Simulation summary

## 4H-SiC(000-1) with all other sites capped by H, reaction SiH2(g) + CH3* → CH2(SiH3)* (insertion in a surface bond) at a surface C atom, next to an H-covered C atom, in-plane cell area 0.98 nm²
HSE06-D3(BJ)//r2SCAN+rVV10 results
remark: not checked against measurements
energy barrier measured from the adsorbed state: 0.88 eV
reverse barrier: 2.76 eV

## initially bare monoclinic ZrO2(-111), after adsorbing 6.8 HCl per nm², removal of one surface atom as ZrCl4(g), 1.33 nm² cell
rev-vdW-DF2//r2SCAN+rVV10 results
remark: not checked against measurements; a rebuilt layer, which a real surface needn't reach; an upper bound
energy of removal at the most favourable site found, using surface ligands where any are needed: 4.45 eV